Simulation summary

Hf (P63/mmc), dissolved Pd
functional: PBEsol on r2SCAN geometries
remark: the same calculation in r2SCAN missed its lab check on differences between solutes
equilibrium Ea for diffusion via vacancies, from the ground-state site: 3.06 eV

Nb (Im-3m, no. 229), Bi impurity
functional: RPBE on r2SCAN geometries
remark: the same calculation in r2SCAN missed its lab check on differences between solutes
equilibrium Ea for diffusion via vacancies, from the ground-state site: 2.96 eV